* shandite-type Ni3In2S2, neutral In vacancy (6-fold site), 28 atoms/cell: r²SCAN DOS near E_F (about ±0.4 eV) 0.431 states/eV per atom
* orthorhombic Co2C in Pnnm, N dopant on a C site, doped with 12.5% nitrogen and biaxially strained by +3.6% in the (001) plane: GGA-PBE (remark: doubtful) DOS near E_F (about ±0.4 eV) 1.023 states/eV per atom, spin polarization P close to the Fermi level -11.45 %
* Au2PbP2 in Cmcm, Cd dopant on an Au site (2-fold site), 1 of 12 replaced: GGA-PBEsol DOS near E_F (about ±0.4 eV) 0.313 states/eV per atom
* TiTaMo4 in Amm2: r²SCAN DOS near E_F (about ±0.4 eV) 0.686 states/eV per atom
* NbMo3S4Se4 in Pm, Sb dopant on a Se site (site 1 of 4), 25% Sb doping: r²SCAN+D3(BJ) DOS near E_F (about ±0.4 eV) 0.239 states/eV per atom
* In3NPAs in P3m1, neutral As vacancy, 24-atom cell: r²SCAN DOS near E_F (about ±0.4 eV) 0.136 states/eV per atom
* HfTiSi2 in Pmn2_1: r²SCAN DOS near E_F (about ±0.4 eV) 0.320 states/eV per atom
* MnGa4 in Im-3m, neutral Mn interstitial, 30-atom cell: optB88-vdW DOS near E_F (about ±0.4 eV) 0.442 states/eV per atom, spin polarization P close to the Fermi level -23.69 %, total spin moment per cell 1.317 μ_B, highest spin moment of any atom 1.395 μ_B
* Pt2S2SeTe in P3m1, Cl dopant on a Se site, 1 of 4 replaced: rev-vdW-DF2 DOS near E_F (about ±0.4 eV) 0.331 states/eV per atom
* Hf2Zr2NbN5 in R3m, P substituting for N (next to 3 Hf and 3 Nb), 1 in 20: GGA-PBE DOS near E_F (about ±0.4 eV) 0.325 states/eV per atom
* Hf3Zr2N5 in C2/m: GGA-PBEsol DOS near E_F (about ±0.4 eV) 0.319 states/eV per atom
* AlMo3C2N2 in P-3m1, O dopant on a N site, 12.5% O doping: GGA-PBEsol DOS near E_F (about ±0.4 eV) 0.251 states/eV per atom